First-principles data

1. Pt in Fm-3m, He at a vacancy trap site: PBEsol on rescaled r2SCAN geometries (remark: not checked against measurements; run without spin, though r2SCAN would give the crystal moments) log₁₀(N$_{vac}$/N$_{host}$) for a trapped He fraction of 0.5 at T = 100 °C -52.0, log₁₀(N$_{vac}$/N$_{host}$) for a trapped He fraction of 0.5 at T = 400 °C -28.5, log₁₀(N$_{vac}$/N$_{host}$) for a trapped He fraction of 0.5 at T = 800 °C -17.7